Computed values

| formula | symmetry | functional | remark | energy of formation [eV/atom] |
|---|---|---|---|---|
| hexagonal Pd2Te | P63/mmc, hexagonal | DFT (LDA) | doubtful: it includes the strain energy of another functional's geometry | -0.22 |
| C3Se8 | P-1 | r2SCAN+D3(BJ) | - | 0.36 |